Compound & Symmetry & Case & Theory & Remark & Result & lab value \\
\hline
Mo4Ag & Fmmm & +3% uniaxial strain along [010], other dimensions held & PET-MAD-S 1.6 (machine-learned potential) & - & strain energy 11.87 meV atom⁻¹; σ (uniaxial, tension positive) 7.708 GPa & - \\
Zn$_{3}$IrGd$_{2}$ & P6$_{3}$/mmc & - & PBE+U & - & a-axis length 5.398 Å; cell length c 9.041 Å & - \\
Zn$_{5}$Se$_{2}$Te$_{3}$ & R3m & +1% biaxial strain in the (10-10) plane & SevenNet-0+D3(BJ) (machine-learned potential) & - & strain energy 1.171 meV atom⁻¹; average of the two in-plane principal stresses (tension taken as positive) 0.723 GPa & - \\
wurtzite InSb & - & +2% biaxial strain in the (0001) plane, other dimensions held & LDA & - & calculated band-gap energy 0.00 eV & unstrained InSb (ZnS type, F-43m): band gap = 0.17 eV (298 K) \\
CdBa$_{3}$P$_{2}$O & P4/mmm & on the lattice of Ba3ZnP2O & PBEsol+U & doubtful & conduction-band effective mass 0.51 m₀ & - \\
ZnSn$_{2}$H$_{6}$ & I4/mmm & - & WC & - & electronic density of states at the Fermi level N(E$_{F}$) 0.123 states/eV per atom & - \\
NbSSe & R3m & - & PBE+D3(BJ) & - & average DOS within approximately ±0.2 eV of the Fermi level 0.885 states/eV per atom; Fermi-surface average of v$_{F}$ 2.319 10⁵ m/s; modulus of rigidity (Hill average) 32.92 GPa; Young's modulus E in the Hill approximation 82.30 GPa; c$_{11}$ 170.0 GPa; c$_{12}$ 53.58 GPa & - \\
Rb2PtH6 & Fm-3m & on the lattice of Cs2PtH6 & GGA-PBEsol & doubtful & bulk elastic modulus 9 GPa & - \\